Computed values

Within HSE, the (110) surface of IrPdSi2 in Pmc21 (9.0 Å film) is found to have a density of states within about 0.2 eV of the Fermi level of 0.301 states/eV per atom.
The (001) surface of TaAuAl in P4/nmm (8.7 Å film) was studied in HSE12s, where its density of states within about 0.2 eV of the Fermi level equals 0.382 states/eV per atom.